Calculations on Al1 Pd2 Zr1 (#194) with DFT-r2SCAN yield a volume of 17 Å³/atom.

With DFT-PBE, we obtain for the −1%-strained H3CO–Si(O)(O)–Si–H dimer configuration a strain and crowding energy of 0.73 eV per dimer and an ionisation energy of 3.95 eV.

Calculations on the (01-12) facet of 3R-CuRhO2 with the study of adsorption in HSE06+D4 (starting from r2SCAN's structures) yield an adsorption energy of CO by HSE06+D4 of -1.89 eV.

In experiments on CsCaCl3 (Pm-3m), the density is 2.9 g/cm³. Calculations on cubic perovskite cesium calcium chloride (#221) with DFT-r2SCAN yield a density of 2.93 g/cm³, an energy above competing phases of -17 meV/atom and a cohesive energy of 3.95 eV/atom.